Calculated properties

According to DD-RSH-CAM, a P dopant on a N site in α-silicon nitride (#159) (Wyckoff position 6c, coordinated by 3 Si at an average distance of 1.73 Å) has a nearest-neighbour P–Si distance, charge state +1 of 2.11 Å, an off-centre displacement of the P atom at charge +1 of 0.50 Å, a nearest-neighbour P–Si distance, charge state 0 of 2.09 Å, an off-centre displacement of the P atom at charge 0 of 0.65 Å, a nearest-neighbour P–Si distance, charge state -2 of 2.09 Å and an off-centre displacement of the P atom at charge -2 of 0.50 Å.